Simulation summary

## Y5Ti3N8 in R-3m, under uniaxial strain of +1.6% in the [1-100] direction
HSE06 hybrid DFT results
density of electronic states g(E) within roughly 0.4 eV on either side of the Fermi level: 0.225 states/eV per atom
strain-induced change in total energy: 3.453 meV/atom
stress along the uniaxial loading direction (positive for tension): 5.553 GPa